Calculated properties

Within rev-vdW-DF2, methyl alcohol adsorbed on an uncovered niobium (110) surface (not dissociated, surface concentration 0.81E14 cm-2) (remark: at best metastable, as a reacted form is lower in r2SCAN+rVV10) is found to have a length of the shortest adsorbate-to-surface O-Nb bond of 2.42 Å.